Computed values

When the reaction Hf(C2H5)* + F* + Zn(C2H5)2(g) → Hf(C2H5)2* + ZnF(C2H5)(g) at a top Hf atom (originally bonded to 6 F) on HfF4(-111) (1.78 nm² cell) is calculated with RPBE//r2SCAN+rVV10 (remark: not checked against measurements), the reaction energy of ligand uptake is 1.35 eV.
When the reaction Ag* + DME(g) → Ag(DME)* (DME = 1,2-dimethoxyethane) at a top Ag atom (originally bonded to 4 Cl) on (100) surface of AgCl (surface unit cell of 1.81 nm²) is calculated with HSE06-D3(BJ)//r2SCAN+rVV10 (remark: not checked against measurements; the whole slab distorted, so it may not be the real surface), the reaction energy of ligand uptake is -0.75 eV.